## Ge(100)-(2×1), with one OH and one H on each dimer, and every OH on the same side of the row, surface O atom (bonded to H and Ge; level with the surface's top heavy atom; one of 4 alike)
PBEsol ΔSCF on r2SCAN+rVV10 geometries results
O 1s CEBE (vs. vacuum, calibrated to one measured line): 536.06 eV

## bare NiAl(110), O atom (bonded to S, and to Al of the surface) of intact adsorbed SO2, coverage 1.08 per nm²
PBEsol ΔSCF on r2SCAN+rVV10 geometries results
remark: its lab check passed, but had no case like this
O 1s core-level binding energy (CLBE, Fermi-level reference, aligned to one measured peak): 531.05 eV

## O-covered Ir(111) (0.25 ML, fcc sites, 2×2), O atom (bonded to C; O-C 1.20 Å) of intact adsorbed CoCp(CO)2, surface coverage 0.98 nm⁻²
PBEsol ΔSCF on r2SCAN+rVV10 geometries results
remark: its lab check passed, but had no case like this; partly dissociated, with a bond stretched by over 18%; at best metastable, as a reacted form is lower; a bond of the surface opens
O 1s core-level binding energy (CLBE, Fermi-level reference, aligned to one measured peak): 530.07 eV

## (101)-oriented α-cristobalite SiO2 with a single-silanol surface concentration of 4.9 × 10¹⁴ cm⁻², surface O atom (bonded to Si, and to Al of the adsorbate; 0.3 Å below the adsorbate-free surface's top heavy atom) beside the adsorbed product of the step O-AlMe(OiPr)* + H → O-Al(OiPr)(CH2)* + H2 (earlier: AlMe2(OiPr) monomer binds at O-H and loses Me as CH4), surface coverage 0.61 nm⁻²
PBEsol ΔSCF on r2SCAN+rVV10 geometries results
remark: its lab check passed, but had no case like this; the product may have lower forms
O 1s XPS binding energy referred to the vacuum level of the surface before adsorption and calibrated to a single measured peak: 536.81 eV
O 1s chemical shift referenced to the substrate's own O 1s line: -1.14 eV

## hydroxylated monoclinic HfO2(-111), with 2.3 terminal OH and 2.3 bridging OH per nm², O atom (in C6H18HfN3O3; bonded to 2 O) of the adsorbed product of the step O-Hf(NMe2)3* + O3 → O-Hf(NMe2)2(NMeCH2-OOOH)* (earlier: Hf(NMe2)4 binds at O-H and loses NMe2 as HNMe2), coverage 0.76 per nm²
HSE06 ΔSCF on r2SCAN+rVV10 geometries results
remark: its lab check passed, but had no case like this; the product may have lower forms; less sure, as electrons probably drifted into a level that the hole pulls down
O 1s XPS binding energy referred to the vacuum level of the surface before adsorption and calibrated to a single measured peak: 539.70 eV
O 1s chemical shift referenced to the substrate's own O 1s line: 4.51 eV

## hydroxylated α-Al2O3(0001), with 15.3 bridging OH per nm², surface O atom (bonded to 2 Al, and to Al of the adsorbate; level with the adsorbate-free surface's top heavy atom; one of 2 alike) beside the adsorbed product of the step O-H* + O-AlMeCl* → (O)2AlCl* + CH4 (earlier: AlMe2Cl monomer binds at O-H and loses Me as CH4), coverage 0.73 per nm²
PBEsol ΔSCF on r2SCAN+rVV10 geometries results
remark: its lab check passed, but had no case like this; the product may have lower forms
O 1s XPS binding energy referred to the vacuum level of the surface before adsorption and calibrated to a single measured peak: 534.32 eV
O 1s chemical shift referenced to the substrate's own O 1s line: -0.02 eV

## (110)-oriented GaAs whose outermost Ga atoms each carry one OH and whose outermost As atoms each carry one H, surface O atom (bonded to H and Ga; level with the surface's top heavy atom; one of 6 alike)
HSE06 ΔSCF on r2SCAN+rVV10 geometries results
remark: its lab check passed, but had no case like this; the surface is metastable, as it has a lower form
O 1s CEBE (vs. vacuum, calibrated to one measured line): 535.67 eV

## In2O3(111) (bixbyite, hydroxylated, bridging OH: 3.4 nm⁻²), surface O atom (bonded to 3 In, and to Hf of the adsorbate; 0.3 Å below the adsorbate-free surface's top heavy atom) beside the adsorbed product of the step O-H* + Hf(NMe2)4 → O-Hf(NMe2)3* + HNMe2, surface coverage 0.56 nm⁻²
HSE06 ΔSCF on r2SCAN+rVV10 geometries results
remark: its lab check passed, but had no case like this; the product may have lower forms
O 1s XPS binding energy referred to the vacuum level of the surface before adsorption and calibrated to a single measured peak: 534.11 eV
O 1s chemical shift referenced to the substrate's own O 1s line: 0.28 eV

## gaseous isocyanic acid (HNCO), O atom (bonded to C), single molecule in vacuum
r2SCAN ΔSCF on r2SCAN+rVV10 geometries results
O 1s CEBE (vs. vacuum, calibrated to one measured line): 540.33 eV
O 1s binding energy shift relative to O bonded to 2 H in gas-phase H2O: 0.43 eV
O 1s CLS in the initial-state approximation, relative to O bonded to 2 H in an isolated H2O molecule: 1.49 eV
O 1s final-state shift (screening part only) vs. O bonded to 2 H in H2O(g): -1.06 eV

## clean W(110), O atom (in C5MoO5; bonded to C; one of 3 alike) of reacted Mo(CO)6 (split into C5MoO5 (on W) and CO (on W)), surface coverage 0.88 nm⁻²
PBEsol ΔSCF on r2SCAN+rVV10 geometries results
remark: its lab check passed, but had no case like this; other products may be lower
O 1s core-level binding energy (CLBE, Fermi-level reference, aligned to one measured peak): 532.33 eV

## bare Ru(0001), O atom (in C9H9O3Ru; bonded to C; one of 3 alike) of the adsorbed product of the step Ru(dmbd)(CO)3 → C9H9O3Ru* + H* (Ru(dmbd)(CO)3 dissociates at a C-H bond of one of the diene's methyls; dmbd = 2,3-dimethylbutadiene), coverage 0.99 per nm²
PBEsol ΔSCF on r2SCAN+rVV10 geometries results
remark: its lab check passed, but had no case like this; the product may have lower forms; a charge-transfer final state, so the main line may lie higher
O 1s core-level binding energy (CLBE, Fermi-level reference, aligned to one measured peak): 533.31 eV

## 4H-SiC(0001), with one H on each top Si atom, O atom (in H3O4Ru; bonded to H and Ru, and to Si of the surface; O-Ru 2.14 Å, O-surface Si 1.76 Å; one of 2 alike) of reacted RuO4 (split into ORu (on C and Si) and 3 × OH (with H from the slab, on Si)), coverage 1.02 per nm²
r2SCAN ΔSCF on r2SCAN+rVV10 geometries results
remark: its lab check passed, but had no case like this; other products may be lower
O 1s XPS binding energy referred to the vacuum level of the surface before adsorption and calibrated to a single measured peak: 536.99 eV